Formula & Symmetry & Case & Theory & Mean N–Si distance (defect N to 4 Si neighbours) [Å] \\
\hline
4H-SiC & P6$_{3}$mc & point defect N$_{\mathrm{C}}$, 4H polytype, charge state +1, C_3v symmetry & RPBE at r2SCAN's lattice & 1.910 \\